Q: What does hybrid DFT (HSE06) give for a ruthenium dopant on a lanthanum site in hexagonal La₂O₃?
A: The distance from the Ru atom to its nearest neighbour, O (charge 0) is 1.93 Å, the displacement of the Ru atom from the lattice site (charge 0) is 1.00 Å, the distance from the Ru atom to its nearest neighbour, O (charge -1) is 1.94 Å, the displacement of the Ru atom from the lattice site (charge -1) is 1.09 Å, the distance from the Ru atom to its nearest neighbour, O (charge -2) is 2.03 Å and the displacement of the Ru atom from the lattice site (charge -2) is 1.21 Å.

Task: estimate the DD-RSH-CAM result for Ru on Ti's site in cubic SrTiO3 in Pm-3m.
Answer: distance from the Ru atom to its nearest neighbour, O (charge +1) 1.93 Å, displacement of the Ru atom from the lattice site (charge +1) 0.00 Å, distance from the Ru atom to its nearest neighbour, O (charge 0) 1.92 Å, displacement of the Ru atom from the lattice site (charge 0) 0.00 Å, distance from the Ru atom to its nearest neighbour, O (charge -1) 2.00 Å and displacement of the Ru atom from the lattice site (charge -1) 0.00 Å

Q: What does DFT (r2SCAN) give for interstitial ruthenium in HfO₂ in Pca2₁?
A: The distance from the Ru atom to its nearest neighbour, O (charge +5) is 1.91 Å, the distance from the Ru atom to its nearest neighbour, O (charge +4) is 1.91 Å, the distance from the Ru atom to its nearest neighbour, O (charge +3) is 1.96 Å, the distance from the Ru atom to its nearest neighbour, O (charge +2) is 2.03 Å, the distance from the Ru atom to its nearest neighbour, O (charge 0) is 2.03 Å and the distance from the Ru atom to its nearest neighbour, O (charge -2) is 2.01 Å.

Q: What does hybrid DFT (HSE06) give for a ruthenium dopant on a zirconium site in ferroelectric orthorhombic ZrO₂?
A: The distance from the Ru atom to its nearest neighbour, O (charge -4) is 2.01 Å and the displacement of the Ru atom from the lattice site (charge -4) is 1.03 Å.

Task: estimate the hybrid DFT (HSE06) result for a ruthenium dopant on a titanium site in rutile TiO₂ in P4₂/mnm.
Answer: distance from the Ru atom to its nearest neighbour, O (charge +4) 1.80 Å, displacement of the Ru atom from the lattice site (charge +4) 0.01 Å, distance from the Ru atom to its nearest neighbour, O (charge +3) 1.86 Å, displacement of the Ru atom from the lattice site (charge +3) 0.00 Å, distance from the Ru atom to its nearest neighbour, O (charge +2) 1.84 Å and displacement of the Ru atom from the lattice site (charge +2) 0.00 Å

Task: estimate the DD-RSH-CAM result for interstitial ruthenium in rutile GeO₂.
Answer: distance from the Ru atom to its nearest neighbour, O (charge +4) 1.85 Å, distance from the Ru atom to its nearest neighbour, O (charge +3) 1.91 Å, distance from the Ru atom to its nearest neighbour, O (charge +2) 1.95 Å and distance from the Ru atom to its nearest neighbour, O (charge +1) 1.94 Å

Q: What does DD-RSH-CAM give for a ruthenium dopant on a tungsten site in WO₃ in P2₁/c?
A: The distance from the Ru atom to its nearest neighbour, O (charge -1) is 1.74 Å, the displacement of the Ru atom from the lattice site (charge -1) is 0.13 Å, the distance from the Ru atom to its nearest neighbour, O (charge -2) is 1.76 Å, the displacement of the Ru atom from the lattice site (charge -2) is 0.13 Å, the distance from the Ru atom to its nearest neighbour, O (charge -3) is 1.91 Å and the displacement of the Ru atom from the lattice site (charge -3) is 0.15 Å.

Q: What does DD-RSH-CAM give for a ruthenium dopant on a tantalum site in ferroelectric TaLiO₃?
A: The distance from the Ru atom to its nearest neighbour, O (charge +3) is 1.80 Å, the displacement of the Ru atom from the lattice site (charge +3) is 0.27 Å, the distance from the Ru atom to its nearest neighbour, O (charge +2) is 1.81 Å, the displacement of the Ru atom from the lattice site (charge +2) is 0.22 Å, the distance from the Ru atom to its nearest neighbour, O (charge +1) is 1.84 Å and the displacement of the Ru atom from the lattice site (charge +1) is 0.15 Å.